Calculated properties

amorphous SiO₂ with 4.1 OH per 100 Å² of surface, reaction O-H* + HfCpCl3 → O-HfCl3* + CpH (HfCpCl3 = trichloro(cyclopentadienyl)hafnium) at a full inhibitor layer of acetic acid (bound by AcOH + OH* → C2H3O2* + H2O; 3.4 per nm²), A = 1.45 nm², P = 10 Pa
functional: transition-state theory on rev-vdW-DF2//r2SCAN+rVV10
remark: not checked against measurements; one patch of a glass that a learned potential made; the slab has a lower form; with estimated vibrations
log10(k/s⁻¹) from the adsorbed state at 250 °C: -9.8

A-type lanthanum oxide, La-site Al, charge -1, spin 1/2, about Cs symmetry, nucleus: La with 7 O at 2.41 to 2.94 Å, with the most spin, mean of 2 alike
functional: HSE06
remark: hardly checked against measurements for such a metal; the cell is far too small for this state; the orbital term is left out, and may be large; the isotropic part lacks core polarization
eigenvalue of the ¹³⁹La hyperfine interaction tensor with the smallest absolute value: 10.8 MHz
lanthanum-139 principal hyperfine constant A2 (second largest in magnitude): 11.3 MHz
principal ¹³⁹La hyperfine coupling of largest magnitude: 37.5 MHz

decomposition of chemisorbed or physisorbed CH₂CHCHCH₂ to surface-bound CH₂CHCHCH and H on N/Ti-terminated TiN(100)
functional: RPBE//rev-vdW-DF2
forward activation barrier from the adsorbed reactant: 1.95 eV
ETS relative to the gas-phase reactant: 1.88 eV

gas-phase dissociative electron attachment e⁻ + BF3(NHMe2) → BF2(NHMe2)⁻ (as loosely held pieces) + F
functional: CCSD(T)//ωB97X-D3(BJ)
remark: not checked against measurements
thermodynamic threshold (T = 0 K): 6.95 eV

surface reaction CH₃OH* → CH₂OH* + H* on the Ni-terminated δ-Ni₂Si(100) surface (axes b < a < c)
functional: r2SCAN+rVV10//rev-vdW-DF2
remark: not checked against measurements
ΔEr (each adsorbed species calculated separately): 0.41 eV

N on O's site in a stack of monoclinic HfO₂(001) between Ti₃AlC(001) electrodes, distance to the outermost electrode plane 1.7 Å, interface 1, neighbours: 2 Hf, 1 Ti, sheet density 7.5×10¹³ cm⁻²
functional: HSE06
remark: one site in one model; the defect moves or rebonds away from this site; run without spin
electrons donated by the defect to the electrode (Bader): -0.82
QTAIM atomic charge of N: -2.04 e

the aqueous equilibrium [YF4(H2O)3]⁻ ⇌ [YF4(OH)(H2O)]²⁻ + H2O + H⁺
functional: r2SCAN-D4/SMD//B3LYP-D4 with 12 explicit outer waters
remark: the same calculation in ωB97M-V/SMD missed its lab check; the method's mean absolute error on like measurements is 2.6 log units
negative base-10 logarithm of the acid dissociation constant at 25 °C: 9.1

adsorbed CHCHC on β-phase Mo₂N(001) with a mixed Mo–N termination
functional: rev-vdW-DF2
minimum bond length from adsorbed-species carbon to surface molybdenum: 2.15 Å
maximum C-C bond length within the adsorbate: 1.48 Å
d_max(C-H) within the adsorbate: 1.10 Å